DFT results

[HSE06] La₃LuAu₄O₄ in No. 107: formation energy = -2.26 eV/atom
[HSE06] Al₄P₂AsSb in No. 156: volume = 23.1 Å³/atom
[HSE06] TiMo₂Ir in No. 216 (remark: doubtful: it includes the strain energy of another functional's geometry): formation energy = -0.35 eV/atom
[HISS] AgLiTe in Pnma, on the lattice of NaLiTe: calculated band gap = 1.91 eV
[HISS] Sc2PBi in P63/mmc, +1% biaxial strain in the (11-20) plane: calculated band gap = 0.00 eV
[SevenNet-0 (machine-learned potential)] K2InH5 in P4/mmm: shear modulus (Hill average) = 9.94 GPa, Young's modulus (Hill average) = 24.92 GPa, elastic constant C11 = 33.69 GPa, elastic constant C12 = 4.03 GPa, elastic constant C13 = 8.79 GPa, elastic constant C33 = 43.64 GPa
[PBEsol+D3(BJ)] ordered Cd₀.₂₅Mg₀.₇₅S in No. 25: lowest optical phonon at the zone centre (negative if imaginary) = 56.38 cm⁻¹, mean electronic relative permittivity = 4.580, long-wavelength refractive index (mean over directions) = 2.140
[HSE06] HfAl₂ in No. 191: density of states within about 0.2 eV of the Fermi level = 0.345 states/eV per atom, mean Fermi velocity = 7.635 10⁵ m/s